Crystal; Space group; Theory; Interband contribution to ε2 at 0.5 eV; Interband contribution to ε2 at 0.75 eV; Interband contribution to ε2 at 1 eV; Interband contribution to ε2 at 1.25 eV; Interband contribution to ε2 at 1.5 eV; Interband contribution to ε2 at 2 eV
Au3GaAl2; P2_1/m, #11; DFT-r2SCAN; 65; 50; 45; 32; 29; 26